DFT results

crystal  space group  case  functional  remark  result
rhombohedral ordered Ga2P0.5Sb0.5Bi  R3m  -  PET-OMAD-S (machine-learned potential)  -  volume 28 Å³/atom
rhombohedral PbGeSi8  R3m  -  DFT-PBEsol  -  density of states within about 0.2 eV of the Fermi level 0.125 states/eV per atom; shear modulus (Hill average) 42.23 GPa; Young's modulus (Hill average) 107.5 GPa; elastic constant C11 140.5 GPa; elastic constant C12 52.21 GPa; elastic constant C13 42.88 GPa
monoclinic Y3C2  C2/m  -  DFT (LDA)  -  volume 20 Å³/atom
trigonal Ga2Al4N5P  P3m1  -  revTPSS  -  volume 12 Å³/atom
orthorhombic Cu2MnZrSe4  Amm2  on the lattice of Cu2MnZrS4  DFT-PBEsol  -  net moment 0.0 μB/atom
rhombohedral TiWC2  R3m  -  SevenNet-0 (machine-learned potential)  -  energy of formation -0.5 eV/atom
monoclinic SrZn2Cl5F  Cm  -  DFT-PBEsol  -  mean electronic relative permittivity 2.646; long-wavelength refractive index (mean over directions) 1.627
tetragonal Ag3BiS4  I-42m  -  DFT-r2SCAN  -  energy of formation -0.1 eV/atom
rhombohedral LiMgH3  R3c  +1.5% shear strain between [11-20] and [1-100]  DFT-r2SCAN  -  static permittivity 10
AgSi2P3  Imm2  -  PET-OMat-S+D3(BJ) (machine-learned potential)  -  shear modulus (Hill average) 38.67 GPa; Young's modulus (Hill average) 101.7 GPa; Poisson's ratio (Hill average) 0.315; longitudinal speed of sound in a polycrystal 6.183 km/s; transverse speed of sound in a polycrystal 3.215 km/s; elastic Debye temperature 401.3 K
monoclinic In3GaN2SbP  Cm  -  DFT-PBEsol  -  lowest optical phonon at the zone centre (negative if imaginary) 42.41 cm⁻¹
triclinic BaCu2TiS3Se  P1  -  AK13  -  calculated smallest direct gap 1.042 eV
SrPbHf2O6  Imm2  on the lattice of BaPbHf2O6  DFT-HSE06  -  calculated band gap 4.8 eV
KSe8  I4/mmm  -  r2SCAN+D4  -  energy of formation -0.1 eV/atom
KNaPH  P3m1  -  DFT-HSE06  -  volume 23 Å³/atom
monoclinic Rb2AcBiS4  P2/m  -  MACE-MPA-0 (machine-learned potential)  -  bulk modulus 35 GPa
trigonal CaZn2O3  P31m  -  HSE06+BSE  -  refractive index at 589 nm with excitons 2.141
trigonal Sr3OTe2  P-3m1  -  MS2  -  calculated smallest direct gap 1.862 eV
trigonal CsScS2  P-3m1  -  LC-ωPBE  -  calculated smallest direct gap 7.918 eV
In3Al2AsSb4  R3m  at 1.5 GPa  SevenNet-l3i5 (machine-learned potential)  -  volume 32 Å³/atom
HfNbNiSi3  Amm2  -  SCAN  doubtful: it includes the strain energy of another functional's geometry  energy of formation -0.4 eV/atom
Ca2Al2Se5  P-3m1  -  SCAN  doubtful: it includes the strain energy of another functional's geometry  energy of formation -1.5 eV/atom
tetragonal Co2RuSi2  I4/mmm  -  DFT-r2SCAN  -  density of states within about 0.2 eV of the Fermi level 1.134 states/eV per atom
tetragonal BeAg2TiSe4  I-4  at 3 GPa  SevenNet-0 (machine-learned potential)  -  volume 23 Å³/atom